Ba2PtHgN [P4/mmm]; DFT-HSE06; lowest ω_opt(Γ) (< 0 if imaginary) 36.00 1/cm
3R-calcium digermanide [R-3m, no. 166]; MACE-MPA-0 (machine-learned potential); B_0 56 GPa
Pt3Pd4 [R3, no. 146]; DFT-HSE06; formation energy from the elements -0.02 eV/atom
Sr2CoZnO2S2 [P3m1, no. 156]; DFT (LDA) (remark: doubtful: the gap is so narrow that the bands may be crossed or inverted); calculated band gap E_g 0.04 eV
CHN [I4mm, no. 107], at 4 GPa; HLE17; calculated band gap E_g 6.71 eV
Nb2Ti2BiSb [I4mm, no. 107]; DFT-r2SCAN; cell volume per atom 20.7 Å^3/atom
HfTa2Pt2S10 [C2/m]; DFT (LDA); density of states N(E) averaged over approximately E_F ± 0.4 eV 0.298 states/eV per atom
CrPt4CoP [P4/mmm, no. 123]; PET-OMat-S (machine-learned potential); cell volume per atom 14.7 Å^3/atom
Hf5Cd4Al [P4/mmm, no. 123], +1% biaxial strain parallel to (001); DFT-r2SCAN; lattice parameter a 3.061 Å; lattice parameter c 21.79 Å; D_calc 11.13 g/cc; mean distance to the closest neighbouring atom 3.021 Å; d_min(Al–first shell) 2.926 Å; maximum first-shell Al–neighbour separation r_max 3.061 Å
Cd6SnSiNF [F-43m, no. 216], fixed Ca6SnSiNF cell; r2SCAN+SOC (remark: doubtful); density of states N(E) averaged over approximately E_F ± 0.2 eV 0.352 states/eV per atom
HfSiC2 [P6_3mc, no. 186]; B3LYP; calculated smallest direct gap 2.333 eV
CoOF [P41212]; WC (remark: not the ground state); density of states N(E) averaged over approximately E_F ± 0.4 eV 0.706 states/eV per atom; spin polarization around the Fermi energy -40.80 %; max. atomic spin moment m_s 1.655 μB